First-principles data

1. 4H-carborundum, zirconium at the carbon position, 4H phase, k site of the C sublattice, net charge +2, with off-center relaxation of Zr: r²SCAN zirconium–silicon separation (3rd closest Si atom neighbouring Zr or its initial position) 2.49 Å, stretching constant k(Zr–Si) for the 3rd nearest Si among atoms neighboring Zr or its starting site 12.3 eV/Å², Zr–Si distance (4th nearest Si among the neighbors of Zr and of its original site) 2.65 Å, Zr–Si stretching force constant for the 4th nearest Si among the neighbors of Zr and of its initial site 6.9 eV/Å²